r²SCAN+rVV10 predicts that SrCaAgTe3 (Cmcm) has a lightness (L*) of 43, a CIELAB a* of -3, a CIELAB b* of -16 and a C* of 16.
r2SCAN predicts that Hf2PdAl8 (P4/mmm) has a lightness (L*) of 77, a CIELAB a* of 1, a CIELAB b* of -2 and a C* of 2.
r2SCAN predicts that FrRb2F3 (Immm) has an energy above the convex hull of 15 meV atom⁻¹, a theoretical density of 5.05 g/cm3 and a heat of formation with spin-orbit effects included of -2.820 eV atom⁻¹.
r2SCAN predicts that La2Au4Al3Ge (P-4m2) has a R at λ = 450 nm of 52 %, a R at λ = 550 nm of 57 %, a R at λ = 633 nm of 55 % and a R at λ = 650 nm of 53 %.
r2SCAN predicts that Fe2Ni5Ga (Fmmm) has a stiffness matrix element C44 of 128 GPa, a stiffness matrix element C55 of 50.5 GPa and a stiffness matrix element C66 of 113 GPa.
r2SCAN gives YCrS3 (Pnma) a stiffness matrix element C44 of 60.9 GPa, a stiffness matrix element C55 of 54.0 GPa and a stiffness matrix element C66 of 74.1 GPa.
r2SCAN gives Ba6Au3Sb (P21/m) an average Bader charge of Ba of 1.13 e, an average Bader charge of Au of -1.62 e and an average Bader charge of Sb of -1.91 e.
r2SCAN gives orthorhombic gersdorffite (NiAsS) an enthalpy of formation of -0.38 eV atom⁻¹.
r2SCAN gives W4B3 (C2/m) a Fermi-level DOS including spin-orbit effects of 0.44 per eV per atom and a spin-orbit-corrected cohesive energy E_coh of 7.20 eV atom⁻¹.
r2SCAN gives LiTaSiO5 (P21/c) a stiffness matrix element C44 of 50.3 GPa, a stiffness matrix element C55 of 111 GPa, a stiffness matrix element C66 of 69.6 GPa, a stiffness matrix element C15 of 69.1 GPa, a stiffness matrix element C25 of -14.6 GPa and a stiffness matrix element C35 of -13.4 GPa.
r2SCAN gives VMnRuRh (F-43m) an enthalpy of formation of -0.37 eV atom⁻¹.
r2SCAN gives Rh2Pt8Sn (C2/m) an average QTAIM atomic volume of Rh of 13.7 Å3, an average QTAIM atomic volume of Pt of 16.2 Å3 and an average QTAIM atomic volume of Sn of 13.0 Å3.